Calculated properties

- In₂O₃ (C2/m), biaxially strained by -3% in the (001) plane: DFT-PBEsol (remark: doubtful) hole mass (harmonic mean over directions) 1.820 m_e
- F₆Li₂Sn (R3): HSEsol (remark: doubtful) hole mass (harmonic mean over directions) 5.104 m_e
- chalcopyrite MgP₂Si, [100] axis strained uniaxially by +1%: rSCAN hole mass (harmonic mean over directions) 0.365 m_e, median energy of the optical transitions 4.985 eV, energy relative to the unstrained cell 0.549 meV/atom, uniaxial stress, positive in tension 0.824 GPa
- InO₄ScZn (R3m), biaxially strained by +1% in the (0001) plane: DFT (r2SCAN) (remark: doubtful) hole mass (harmonic mean over directions) 2.216 m_e
- AlInN₄Y₂ (C2/m): DFT-PBEsol hole mass (harmonic mean over directions) 0.697 m_e, shear modulus (Hill average) 89.69 GPa, Young's modulus (Hill average) 231.1 GPa, Poisson's ratio (Hill average) 0.288, longitudinal speed of sound in a polycrystal 6.912 km/s
- Cs2NiBrCl5 (I4mm), -1.2% biaxial strain in the (001) plane: sX-LDA (remark: doubtful) hole mass (harmonic mean over directions) 1.896 m_e
- AgLiNaTaTe₄ (P222), in the unit cell of LiAgCuTaTe₄: DFT (r2SCAN) hole mass (harmonic mean over directions) 0.688 m_e
- ScBiS3 (R3c): r2SCAN+rVV10 hole mass (harmonic mean over directions) 0.982 m_e
- Cl₆HgKTl (P312): DFT-PBEsol (remark: doubtful) hole mass (harmonic mean over directions) 3.097 m_e
- Ga₂S₃ (Cm): GLLB-SC (remark: doubtful) hole mass (harmonic mean over directions) 1.193 m_e
- As₂BGa₂P (Imm2), biaxially strained by +2% in the (001) plane: TASK hole mass (harmonic mean over directions) 0.194 m_e
- Ag₂Br₆Te (R-3): rev-vdW-DF2 (remark: doubtful) hole mass (harmonic mean over directions) 1.049 m_e
- HNaSe (P2₁/m), +0.75% shear, axes [001] and [010]: GLLB-SC hole mass (harmonic mean over directions) 0.857 m_e
- O₂Se (P2₁2₁2₁): rev-vdW-DF2 hole mass (harmonic mean over directions) 4.107 m_e
- Al₃In₂N₇Sc₂ (Cm): GLLB-SC (remark: doubtful) hole mass (harmonic mean over directions) 1.219 m_e
- AuBi₂Cs₃K₂ (R-3m): DFT (r2SCAN) hole mass (harmonic mean over directions) 0.885 m_e
- scheelite-type O₄VY, biaxially strained by +1.2% in the (100) plane: DFT (r2SCAN) hole mass (harmonic mean over directions) 2.189 m_e, energy relative to the unstrained cell 2.115 meV/atom, mean in-plane stress, positive in tension 2.592 GPa
- As₄BrClLa₂O₈ (I4/mmm): DFT (r2SCAN) hole mass (harmonic mean over directions) 0.988 m_e
- Hf₃S₅Se₃Zr (P3m1): TM (remark: doubtful: the gap is so narrow that the bands may be inverted) hole mass (harmonic mean over directions) 0.266 m_e
- Ge₃Si (C2/m), [100] axis strained uniaxially by +1.5%: DFT (r2SCAN) hole mass (harmonic mean over directions) 0.105 m_e
- Br₂GaI (C2/m), external pressure of 6 GPa: HLE16 (remark: doubtful) hole mass (harmonic mean over directions) 1.764 m_e
- Pb₃SSeSnTe₂ (C2): DFT (r2SCAN) hole mass (harmonic mean over directions) 0.138 m_e
- Ca₃In₂O₆ (I4/mmm): DFT (r2SCAN) hole mass (harmonic mean over directions) 0.903 m_e
- Br₄CdNa₂ (Cmmm), [001] axis strained uniaxially by -2.25%: hybrid DFT (HSE06) (remark: doubtful) hole mass (harmonic mean over directions) 1.528 m_e